Calculated properties

We ran r²SCAN+rVV10 on wurtzite ZnO with Ca on 33.3% of the cation sites (stress-free, one quasi-random Zn32Ca16O48 cell) and found that its effective coordination number of Zn is 4.0, its mean bond length of Zn is 1.984 Å, its effective coordination number of Ca is 4.1, its mean bond length of Ca is 2.224 Å, its effective coordination number of O is 3.7 and its mean bond length of O is 2.032 Å. We ran r²SCAN+rVV10 on wurtzite ZnO with Se on 2.08% of the anion sites (stress-free, Zn48O47Se cell) and found that its effective coordination number of Zn is 3.9, its mean bond length of Zn is 1.971 Å, its effective coordination number of O is 4.0, its mean bond length of O is 1.970 Å, its effective coordination number of Se is 4.0 and its mean bond length of Se is 2.336 Å. When wurtzite ZnO doped with 25% Be on the cation sites ((0001) layer biaxially strained by -1%, one Zn₃₆Be₁₂O₄₈ quasirandom cell, no configurational averaging) is calculated with r²SCAN+rVV10, the effective coordination number of Zn is 4.0, the mean bond length of Zn is 1.951 Å, the effective coordination number of Be is 3.9, the mean bond length of Be is 1.678 Å, the effective coordination number of O is 3.4 and the mean bond length of O is 1.836 Å. When ZnO (wurtzite), Li content 4.17% and In content 4.17% of cation sites (zero pressure, one Zn₄₄Li₂In₂O₄₈ SQS) is calculated with r²SCAN+rVV10, the effective coordination number of Zn is 4.0, the mean bond length of Zn is 1.966 Å, the effective coordination number of Li is 4.0, the mean bond length of Li is 1.969 Å, the effective coordination number of In is 4.0 and the mean bond length of In is 2.058 Å. We ran r²SCAN+rVV10 on zinc blende ZnO with Cd on 25% of the cation sites (stress-free, one quasi-random Zn36Cd12O48 cell) and found that its effective coordination number of Zn is 4.0, its mean bond length of Zn is 1.972 Å, its effective coordination number of Cd is 4.0, its mean bond length of Cd is 2.173 Å, its effective coordination number of O is 3.8 and its mean bond length of O is 2.003 Å. When tetragonal (P42/nmc) ZrO2 with Zn on 3.12% of the cation sites and compensating vacancies on 1.56% of the O sites (clamped to the polar phase's (001) plane at -2% biaxial strain, in its own lowest orientation, one quasi-random Zr31ZnO63 cell) is calculated with r²SCAN+rVV10, the effective coordination number of Zn is 3.7, the mean bond length of Zn is 1.976 Å, the effective coordination number of Zr is 6.6, the mean bond length of Zr is 2.146 Å, the effective coordination number of O is 3.3 and the mean bond length of O is 2.142 Å. When titanium-doped wurtzite Zn₀.₆₇Mg₀.₃₃O (2.08% of the cation sites) with 2.08% compensating cation vacancies (zero pressure, one Zn₃₀Mg₁₆TiO₄₈ SQS) is calculated with r²SCAN+rVV10, the effective coordination number of Zn is 4.0, the mean bond length of Zn is 1.969 Å, the effective coordination number of Mg is 4.0, the mean bond length of Mg is 1.963 Å, the effective coordination number of Ti is 3.9 and the mean bond length of Ti is 1.837 Å. When antipolar orthorhombic (Pbca) ZrO2 with Zn on 9.38% of the cation sites and compensating vacancies on 4.69% of the O sites (stress-free, one quasi-random Zr29Zn3O61 cell) is calculated with r²SCAN+rVV10, the effective coordination number of Zn is 4.9, the mean bond length of Zn is 2.072 Å, the effective coordination number of Zr is 6.6, the mean bond length of Zr is 2.140 Å, the effective coordination number of O is 3.4 and the mean bond length of O is 2.135 Å.